{"compound": "K4PbO4", "space_group": "P-1", "system": "electrons", "method": "HSE06 + SOC", "absolute Seebeck coefficient S(T = 300 K) at doping level N = 1e+18 cm⁻³ [μV K⁻¹]": -416, "absolute Seebeck coefficient S(T = 300 K) at doping level N = 1e+19 cm⁻³ [μV K⁻¹]": -224, "absolute Seebeck coefficient S(T = 300 K) at doping level N = 1e+20 cm⁻³ [μV K⁻¹]": -75}
{"compound": "Ba2Ag2TeSF2", "space_group": "P4mm", "system": "electrons in the conduction band", "method": "r2SCAN + SOC", "absolute Seebeck coefficient S(T = 300 K) at doping level N = 1e+18 cm⁻³ [μV K⁻¹]": -366, "absolute Seebeck coefficient S(T = 300 K) at doping level N = 1e+19 cm⁻³ [μV K⁻¹]": -180, "absolute Seebeck coefficient S(T = 300 K) at doping level N = 1e+20 cm⁻³ [μV K⁻¹]": -54}
{"compound": "GdBi2O4Cl", "space_group": "P4/mmm", "system": "temperature: 300 K", "method": "DFT-r2SCAN", "third-order anharmonic force in classically sampled thermal configurations as a percent of the harmonic force": 15, "Γ_4ph as a percentage of Γ_total for heat-carrying phonons": 9, "percentage contribution of tunneling to thermal conductivity": 4}
{"compound": "Sr3Cr2O8", "space_group": "P1", "method": "DFT-HSE06", "electronic dielectric constant": 3.68, "optical refractive index": 1.92, "n_max − n_min": 0.015, "sub-gap reflectivity R": 0.099, "electronic polarizability αe [Å³ per formula unit]": 20.3}
{"compound": "Sr4Bi2O", "space_group": "I4mm", "system": "electrons in the conduction band", "method": "HSE06 + SOC", "absolute Seebeck coefficient S(T = 900 K) at doping level N = 1e+18 cm⁻³ [μV K⁻¹]": -491, "absolute Seebeck coefficient S(T = 900 K) at doping level N = 1e+19 cm⁻³ [μV K⁻¹]": -314, "absolute Seebeck coefficient S(T = 900 K) at doping level N = 1e+20 cm⁻³ [μV K⁻¹]": -159}
{"compound": "B20 RuSi", "system": "electrons in the conduction band", "method": "HSE06 + SOC", "peak relaxation-time-normalized power factor at 300 K [×10¹⁰ W/(m K² s)]": 58, "peak relaxation-time-normalized power factor at 600 K [×10¹⁰ W/(m K² s)]": 88, "peak relaxation-time-normalized power factor at 900 K [×10¹⁰ W/(m K² s)]": 99}
{"compound": "BaTe2", "space_group": "I4/mcm", "system": "electrons in the conduction band", "method": "r2SCAN + SOC", "remark": "The undoped crystal's own electrons and holes change the coefficient by 10 μV/K or more up to 10¹⁸ per cm³ at 600 K and up to 10¹⁹ at 900 K, and the second set's often at heavier doping and lower temperature too. Those values hang on the gap, and on giving electrons and holes the same relaxation time. r2SCAN usually makes a gap too narrow. HSE06 gives these bands a gap of 1.06 eV", "peak thermoelectric power factor per relaxation time at 300 K for a thermopower magnitude of 100 μV/K or more [×10¹⁰ W/(m K² s)]": 29}
{"compound": "Pb2O(OH)I", "space_group": "C2/m", "system": "electrons in the conduction band", "method": "r2SCAN + SOC", "absolute Seebeck coefficient S(T = 600 K) at doping level N = 1e+18 cm⁻³ [μV K⁻¹]": -580, "absolute Seebeck coefficient S(T = 600 K) at doping level N = 1e+19 cm⁻³ [μV K⁻¹]": -384, "absolute Seebeck coefficient S(T = 600 K) at doping level N = 1e+20 cm⁻³ [μV K⁻¹]": -204, "absolute Seebeck coefficient S(T = 600 K) at doping level N = 1e+21 cm⁻³ [μV K⁻¹]": -77}
{"compound": "Cu2HgIn2S5", "space_group": "Cm", "method": "r2SCAN + SOC", "remark": "The undoped crystal's own electrons and holes change the coefficient by 10 μV/K or more up to 10¹⁹ per cm³ at 300 K, up to 10²⁰ at 600 K and up to 10²⁰ at 900 K, and the second set's often at heavier doping and lower temperature too. Those values, of which some even have their sign reversed, hang on the gap, and on giving electrons and holes the same relaxation time. r2SCAN usually makes a gap too narrow. HSE06 gives these bands a gap of 0.75 eV", "intrinsic S(300 K) along the σ_max axis [μV K⁻¹]": 28, "intrinsic S(600 K) along the σ_max axis [μV K⁻¹]": 23, "intrinsic S(900 K) along the σ_max axis [μV K⁻¹]": 11, "Seebeck coeff. (intrinsic, 2nd most conductive direction, 300 K) [μV K⁻¹]": -78, "Seebeck coeff. (intrinsic, 2nd most conductive direction, 600 K) [μV K⁻¹]": -84, "Seebeck coeff. (intrinsic, 2nd most conductive direction, 900 K) [μV K⁻¹]": -87}
{"compound": "Sr3Al2N4", "space_group": "Pnna", "system": "at 600 K", "method": "DFT-r2SCAN", "median group velocity of heat-carrying phonons along the direction of highest thermal conductivity [km/s]": 2.9, "median lifetime of heat-carrying phonons along the direction of highest thermal conductivity [ps]": 0.56}
{"compound": "NaMnF4", "space_group": "P21/c", "method": "r2SCAN+U", "enthalpy of formation [eV per atom]": -2.92}
{"compound": "Cd2P3I", "space_group": "C2/c", "system": "temperature: 600 K", "method": "DFT-r2SCAN", "cutoff frequency for 50% of the phonon heat transport in 100 nm grains [cm⁻¹]": 40, "cutoff frequency for 90% of the phonon heat transport in 100 nm grains [cm⁻¹]": 164}
{"compound": "Ag2Ta4O11", "space_group": "R-3c", "system": "hole carriers", "method": "HSE06 + SOC", "absolute Seebeck coefficient S(T = 300 K) at doping level N = 1e+18 cm⁻³ [μV K⁻¹]": 717, "absolute Seebeck coefficient S(T = 300 K) at doping level N = 1e+19 cm⁻³ [μV K⁻¹]": 519, "absolute Seebeck coefficient S(T = 300 K) at doping level N = 1e+20 cm⁻³ [μV K⁻¹]": 322, "absolute Seebeck coefficient S(T = 300 K) at doping level N = 1e+21 cm⁻³ [μV K⁻¹]": 132}
{"compound": "arsenopyrite-type RhSb2", "method": "r2SCAN + SOC", "remark": "The undoped crystal's own electrons and holes change the coefficient by 10 μV/K or more up to 10¹⁹ per cm³ at 300 K, up to 10²⁰ at 600 K and up to 10²⁰ at 900 K, and the second set's often at heavier doping and lower temperature too. Those values, of which some even have their sign reversed, hang on the gap, and on giving electrons and holes the same relaxation time. HSE06 gives these bands a gap of 0.14 eV", "undoped Seebeck coefficient α at 300 K (scattering rate ∝ DOS) [μV K⁻¹]": 44, "undoped Seebeck coefficient α at 600 K (scattering rate ∝ DOS) [μV K⁻¹]": 69, "undoped Seebeck coefficient α at 900 K (scattering rate ∝ DOS) [μV K⁻¹]": 55}
{"compound": "SrAlO(BO3)", "space_group": "Pccn", "method": "DFT-r2SCAN", "root-mean-square displacement of boron atoms along a at 298 K [angstrom]": 0.082, "B rms displacement from equilibrium along b, ⟨u_b²⟩^(1/2), at 298 K [angstrom]": 0.090, "rms displacement of B along c at 298 K [angstrom]": 0.090, "root-mean-square displacement of oxygen atoms along a at 298 K [angstrom]": 0.098, "O rms displacement from equilibrium along b, ⟨u_b²⟩^(1/2), at 298 K [angstrom]": 0.098, "rms displacement of O along c at 298 K [angstrom]": 0.116}
{"compound": "MgGa2Se2S2", "space_group": "R-3m", "system": "temperature: 300 K", "method": "r2SCAN+rVV10", "third-order anharmonic force in classically sampled thermal configurations as a percent of the harmonic force": 18, "Γ_4ph as a percentage of Γ_total for heat-carrying phonons": 8, "percentage contribution of tunneling to thermal conductivity": 1}
{"compound": "ordered Hg0.75Cd0.25Se", "space_group": "Pmn21", "method": "HSE06 + SOC", "300 K intrinsic carrier concentration [per cm³]": 2.7e+16, "600 K intrinsic carrier concentration [per cm³]": 6.3e+17, "900 K intrinsic carrier concentration [per cm³]": 2.5e+18}
{"compound": "Al2S3", "space_group": "I41/amd", "system": "at 600 K", "method": "DFT-r2SCAN", "third-order anharmonic force in classically sampled thermal configurations as a percent of the harmonic force": 22, "Γ_4ph as a percentage of Γ_total for heat-carrying phonons": 7, "percentage contribution of tunneling to thermal conductivity": 23}
{"compound": "SrGa2Se4", "space_group": "Cccm", "system": "temperature: 600 K", "method": "r2SCAN+rVV10", "phonon thermal conductivity along the a axis [W/m·K]": 2.1, "κph ∥ b [W/m·K]": 1.0, "κL along c [W/m·K]": 1.0}
{"compound": "InAlSeS2", "space_group": "Cmc21", "system": "hole carriers", "method": "r2SCAN + SOC", "absolute Seebeck coefficient S(T = 900 K) at doping level N = 1e+18 cm⁻³ [μV K⁻¹]": 775, "absolute Seebeck coefficient S(T = 900 K) at doping level N = 1e+19 cm⁻³ [μV K⁻¹]": 577, "absolute Seebeck coefficient S(T = 900 K) at doping level N = 1e+20 cm⁻³ [μV K⁻¹]": 380, "absolute Seebeck coefficient S(T = 900 K) at doping level N = 1e+21 cm⁻³ [μV K⁻¹]": 190}
{"compound": "ordered Rb0.5Li0.5LaSe2", "space_group": "Cmcm", "method": "r2SCAN+rVV10", "mean phonon frequency ⟨ω⟩ for Rb atoms [cm⁻¹]": 70, "mean phonon frequency ⟨ω⟩ for Li atoms [cm⁻¹]": 343, "mean phonon frequency ⟨ω⟩ for La atoms [cm⁻¹]": 110, "mean phonon frequency ⟨ω⟩ for Se atoms [cm⁻¹]": 121}
{"compound": "FeSi", "space_group": "Pm-3m", "method": "r2SCAN + SOC", "remark": "The undoped crystal's own electrons and holes change the coefficient by 10 μV/K or more up to 10²¹ per cm³ at 300 K, up to 10²¹ at 600 K and up to 10²¹ at 900 K, and the second set's often at heavier doping and lower temperature too. Those values hang on the overlap, and on giving electrons and holes the same relaxation time", "300 K intrinsic carrier concentration [per cm³]": 3.1e+20, "600 K intrinsic carrier concentration [per cm³]": 5.5e+20, "900 K intrinsic carrier concentration [per cm³]": 8.7e+20}
{"compound": "Mg2IrAg2", "space_group": "I4/mmm", "method": "DFT-r2SCAN", "Tc with μ* = 0.10 [K]": 0.00, "Tc with μ* = 0.16 [K]": 0.00}
{"compound": "Rb2Si2O5", "space_group": "C2/c", "system": "hole carriers", "method": "r2SCAN + SOC", "remark": "The holes are so heavy that they may hop rather than move in bands, which the calculation assumes", "absolute Seebeck coefficient S(T = 900 K) at doping level N = 1e+18 cm⁻³ [μV K⁻¹]": 807, "absolute Seebeck coefficient S(T = 900 K) at doping level N = 1e+19 cm⁻³ [μV K⁻¹]": 608, "absolute Seebeck coefficient S(T = 900 K) at doping level N = 1e+20 cm⁻³ [μV K⁻¹]": 410, "absolute Seebeck coefficient S(T = 900 K) at doping level N = 1e+21 cm⁻³ [μV K⁻¹]": 213}